DFT results

formula; space group; case; functional; remark; result; expt.
YGaAlN3; P3m1, no. 156; -; PET-OMAD-S+D3(BJ) (machine-learned potential); -; lowest zone-center optical phonon frequency (negative if imaginary) -43.23 1/cm; -
fluorite-type PtGa2; -; -; DFT (PBE); -; lowest zone-center optical phonon frequency (negative if imaginary) 153.2 1/cm; -
SnS2; -; sheet, +2% uniaxial strain along a shortest lattice vector; DFT (PBEsol); -; lowest zone-center optical phonon frequency (negative if imaginary) 192.0 1/cm; -
Rb5CuSe3; P-62m, no. 189; (11-20) biaxial strain, ε = +1%; PET-OMat-S (machine-learned potential); -; lowest zone-center optical phonon frequency (negative if imaginary) 25.96 1/cm; -
ZrTaC; P3m1, no. 156; -; DFT (PBE); -; lowest zone-center optical phonon frequency (negative if imaginary) 129.8 1/cm; -
In3Ga3As5Sb; Cm; -; PET-MAD-S 1.6 (machine-learned potential); -; lowest zone-center optical phonon frequency (negative if imaginary) 40.97 1/cm; -
ordered InP0.75Sb0.25; Amm2, no. 38; -; GFN1-xTB (tight binding); -; lowest zone-center optical phonon frequency (negative if imaginary) -31.68 1/cm; -
KAlF4; I-4m2, no. 119; -; PET-MAD-S 1.6 (machine-learned potential); -; lowest zone-center optical phonon frequency (negative if imaginary) -52.68 1/cm; -
K2Li8NbVO10; P1, no. 1; -; PET-OMat-S (machine-learned potential); -; lowest zone-center optical phonon frequency (negative if imaginary) 85.19 1/cm; -
BaPd2P2; P4/mmm; at 2 GPa; DFT (PBE); -; lowest zone-center optical phonon frequency (negative if imaginary) 87.22 1/cm; -
fluorite-type CoSi2; Fm-3m; at 15 GPa; DFT (r2SCAN); -; lowest zone-center optical phonon frequency (negative if imaginary) 386.3 1/cm; -
WTa3Si4; Pmm2, no. 25; -; PET-MAD-S 1.6 (machine-learned potential); doubtful: it relaxed to a cell whose proportions differ from the given one's by over 8%; lowest zone-center optical phonon frequency (negative if imaginary) 99.49 1/cm; -
B1 LaP; -; (001) biaxial strain, ε = -1.5%; DFT (PBEsol); -; lowest zone-center optical phonon frequency (negative if imaginary) 146.6 1/cm; -
Pt3NiGe2Si2; Pm, no. 6; -; PET-OMat-S (machine-learned potential); -; lowest zone-center optical phonon frequency (negative if imaginary) 52.80 1/cm; -
β-Si3N4; -; (0001) biaxial strain, ε = -2.4%; non-SCC DFTB (tight binding); -; lowest zone-center optical phonon frequency (negative if imaginary) 106.9 1/cm; -
In2GaAl3P6; Cm, no. 8; -; PET-OMat-S (machine-learned potential); -; lowest zone-center optical phonon frequency (negative if imaginary) 52.97 1/cm; -
Cr2Tl; I4/mmm, no. 139; (001) biaxial strain, ε = -1.5%; PET-MAD-S 1.6 (machine-learned potential); -; lowest zone-center optical phonon frequency (negative if imaginary) 44.32 1/cm; -
WSSe; P-3m1, no. 164; uniaxial strain ∥ [1-100]: -1.2%; PBE+D3(BJ); -; lowest zone-center optical phonon frequency (negative if imaginary) 27.87 1/cm; -
LaYSc2O6; P4/mmm; -; MACE-MPA-0 (machine-learned potential); -; lowest zone-center optical phonon frequency (negative if imaginary) -198.3 1/cm; -
SrCaAl4Si4; P2/m; -; MACE-MPA-0 (machine-learned potential); -; lowest zone-center optical phonon frequency (negative if imaginary) 109.2 1/cm; -
TiMo; Cmmm, no. 65; -; DFT (r2SCAN); -; lowest zone-center optical phonon frequency (negative if imaginary) 167.3 1/cm; -
MgCdSSe; R3m; -; DFT (PBEsol); -; lowest zone-center optical phonon frequency (negative if imaginary) 46.03 1/cm; -
GaAlP2; P3m1; +1.5% uniaxial strain along [11-20]; DFT (PBE); -; "lowest zone-center optical phonon frequency (negative if imaginary) 68.84 1/cm; orientationally averaged electronic relative permittivity εr,∞ 9.299; orientationally averaged refractive index in the long-wavelength limit 3.050"; -
YAu2Tl; Fm-3m, no. 225; at p = 1.5 GPa; PET-OMat-S (machine-learned potential); -; lowest zone-center optical phonon frequency (negative if imaginary) 61.09 1/cm; -
SnGeO4; Cmmm; +2% biaxial strain in the (001) plane; DFT (PBEsol); -; lowest zone-center optical phonon frequency (negative if imaginary) 127.9 1/cm; -
Na2Te3; Cmce, no. 64; -; PBE+D3(BJ); -; lowest zone-center optical phonon frequency (negative if imaginary) -35.50 1/cm; -
Pb2ZrHfO6; P4mm; -; MACE-MPA-0+D3(BJ) (machine-learned potential); -; lowest zone-center optical phonon frequency (negative if imaginary) -71.14 1/cm; -
wurtzite HgS; -; uniaxial strain ∥ [11-20]: -2.4%; Stillinger-Weber (force field); -; lowest zone-center optical phonon frequency (negative if imaginary) 54.13 1/cm; -
ordered InP0.25As0.75; Pmm2, no. 25; (001) biaxial strain, ε = +3.6%; PET-OMat-S (machine-learned potential); -; lowest zone-center optical phonon frequency (negative if imaginary) 52.03 1/cm; -
SrSe; Fm-3m, no. 225; +2.4% [001]/[110] shear strain; DFT-LDA; -; "lowest zone-center optical phonon frequency (negative if imaginary) 142.2 1/cm; orientationally averaged electronic relative permittivity εr,∞ 5.568; orientationally averaged refractive index in the long-wavelength limit 2.360"; "unstrained SrSe (Fm-3m): refractive index = 2.22 (at 589 nm); unstrained SrSe (rock-salt, Fm-3m): electronic permittivity = 4.9"
rutile HfO2; P42/mnm; +1.6% biaxial strain in the (001) plane, other dimensions held; DFT (PBEsol); -; "lowest zone-center optical phonon frequency (negative if imaginary) 95.15 1/cm; orientationally averaged electronic relative permittivity εr,∞ 4.712; orientationally averaged refractive index in the long-wavelength limit 2.171; signed birefringence (nε − nω) 0.138"; unstrained HfO2 (phase not stated): electronic permittivity = 4 (from refractive index squared), refractive index = 1.95 (infrared)
GaNbO4; P-4m2, no. 115; -; MACE-MPA-0 (machine-learned potential); -; lowest zone-center optical phonon frequency (negative if imaginary) 77.15 1/cm; -